{"formula": "orthorhombic GeSiO4", "sg": "Cmmm", "case": "Cl_O center (next to 1 Ge and 2 Si), on 1 of 16 sublattice sites", "xc": "r²SCAN", "remark": "doubtful", "total magnetic moment per cell [μB]": 0.000, "maximum local spin moment [μB]": 0.000}
{"formula": "hexagonal Hf3Co3Ge2Si", "sg": "P-6", "xc": "PBEsol", "ρ_calc [g cm⁻³]": 11.30, "average distance from each atom to its closest neighbor [Å]": 2.490, "a-axis lattice constant [Å]": 6.262, "unit-cell edge length c [Å]": 3.832, "mean interatomic distance between hafnium and its 15 nearest neighbouring atoms [Å]": 2.932}
{"formula": "monoclinic Pt4GeSi", "sg": "C2/m", "case": "V_Ge[0] center, 24-atom host supercell", "xc": "PBEsol", "mean outward NN displacement Δr around the defect [Å]": -0.088, "maximum displacement of a host atom from its unrelaxed position [Å]": 0.108}
{"formula": "Pd3Ru", "sg": "P63/mmc", "case": "neutral B interstitial, 24-atom cell", "xc": "PBEsol", "N(E) within ~0.4 eV of E_F [states/eV per atom]": 1.381, "spin polarization near E_F [%]": -0.96, "total magnetic moment per cell [μB]": 7.094}
{"formula": "TiGe2O6", "sg": "C222", "xc": "vdW-DF-cx", "frequency of the highest optical mode at Γ in the computed cell [cm-1]": 992.9}
{"formula": "Co2PtAl", "sg": "Pmmm", "case": "(110) surface, 4.3 Å film", "xc": "PET-OMat-S (machine-learned potential)", "surface energy [J m⁻²]": 1.42}
{"formula": "Ga2Al2AsP3", "sg": "Fmm2", "xc": "PBE", "G_H [GPa]": 46.62, "isotropic Young's modulus in the Voigt–Reuss–Hill (VRH) scheme [GPa]": 116.0, "ΔE_mix vs. P-4m2 GaAlAs2 and P-4m2 GaAlP2 [meV/atom]": 4.280, "polycrystalline Poisson's ratio ν (Hill average)": 0.244, "hardness (Vickers, empirical estimate) [GPa]": 7.040, "polycrystalline longitudinal sound velocity [km/s]": 6.289}
{"formula": "trigonal W4Se5Te3", "sg": "P3m1", "case": "P_Se center (site 2 of 5), with 20% phosphorus", "xc": "LDA", "remark": "doubtful", "total magnetic moment per cell [μB]": 0.000, "maximum local spin moment [μB]": 0.000}
{"formula": "Fe2CoNi", "sg": "Pmmm", "case": "(110) surface, 8.1 Å film", "xc": "PBEsol", "theoretical band gap [eV]": 0.00}
{"formula": "LaNiC2", "sg": "Amm2", "case": "(010) surface, 6.9 Å film", "xc": "PBE", "N(E) within ~0.2 eV of E_F [states/eV per atom]": 0.565}
{"formula": "monoclinic TiW2MoSe4Te3S", "sg": "Pm", "xc": "SCAN", "remark": "doubtful: it includes the strain energy of another functional's geometry", "ΔE_mix vs. Pm W3MoSe4Te3S and Pm Ti3MoSe4Te3S [meV/atom]": 20.57}
{"formula": "Hg2Zn2STe3", "sg": "Pm", "case": "neutral Te vacancy (site 2 of 3), 32-atom cell", "xc": "PBEsol", "mean outward NN displacement Δr around the defect [Å]": -0.481, "maximum displacement of a host atom from its unrelaxed position [Å]": 0.887}
{"formula": "Ga2Al2SnO8", "sg": "C2/m", "case": "P substituting for O (next to 2 Al and 1 Sn), 4.17% P", "xc": "PBE", "remark": "doubtful", "total magnetic moment per cell [μB]": 1}
{"formula": "rhombohedral Al2AsBi(11-20)", "sg": "R3m", "case": "8.6 Å slab", "xc": "PBE", "ionization potential (IP) [eV]": 4.69}
{"formula": "Hf2TiSi3C6", "sg": "P31m", "xc": "SevenNet-0 (machine-learned potential)", "G_H [GPa]": 66.55, "isotropic Young's modulus in the Voigt–Reuss–Hill (VRH) scheme [GPa]": 179.0, "frequency of the highest optical mode at Γ in the computed cell [cm-1]": 760.6, "ΔE_mix vs. P3m1 HfSiC2 and P3m1 TiSiC2 [meV/atom]": -2.040, "polycrystalline Poisson's ratio ν (Hill average)": 0.345, "polycrystalline longitudinal sound velocity [km/s]": 6.714}
{"formula": "HfTi5N6", "sg": "P2/m", "case": "W substituting for Ti (site 3 of 3), 20% W", "xc": "PBEsol", "a-axis lattice constant [Å]": 5.243, "lattice constant b [Å]": 3.024, "unit-cell edge length c [Å]": 7.414, "mean dopant–neighbour distance over the 6 closest atoms [Å]": 2.145, "change in cell volume per atom [%]": 1.171}
{"formula": "trigonal TiMoS2Se2", "sg": "P3m1", "case": "V_Mo[0] center (next to 3 S and 3 Se), 36-atom host supercell", "xc": "PBE+D3(BJ)", "mean outward NN displacement Δr around the defect [Å]": 0.028, "maximum displacement of a host atom from its unrelaxed position [Å]": 0.167}
{"formula": "orthorhombic BiVO4", "sg": "Pbcn", "case": "Bi_V[0] center, 48-atom host supercell", "xc": "HSE06", "theoretical maximum gap around the Fermi energy [eV]": 3.043, "theoretical energy of the lowest unoccupied state relative to the highest occupied state [eV]": 3.043}
{"formula": "tetragonal MoGeSi", "sg": "I4mm", "xc": "PBE", "bulk modulus B [GPa]": 181}
{"formula": "rhombohedral ZrTiN2(10-10)", "sg": "R-3m", "case": "5.3 Å slab", "xc": "optB86b-vdW", "work function [eV]": 3.98}
{"formula": "monoclinic CdSn2O3", "sg": "C2/m", "case": "N_O center (next to 1 Cd and 3 Sn), on 1 of 18 sublattice sites", "xc": "r2SCAN+rVV10", "total magnetic moment per cell [μB]": 1, "maximum local spin moment [μB]": 0.118}
{"formula": "HfNb2Mo3N6", "sg": "P-62m", "xc": "r2SCAN+SOC", "remark": "doubtful: it includes the strain energy of another functional's geometry", "formation enthalpy [eV per atom]": -0.91}
{"formula": "trigonal Cd2SSe(11-20)", "sg": "P3m1", "case": "4.3 Å slab", "xc": "PET-MAD-S 1.6+D3(BJ) (machine-learned potential)", "surface energy [J m⁻²]": 0.43}
{"formula": "orthorhombic Ga2AlN3(010)", "sg": "Imm2", "case": "4.7 Å slab", "xc": "HSE06@PBE", "CBM depth below vacuum [eV]": 3.75}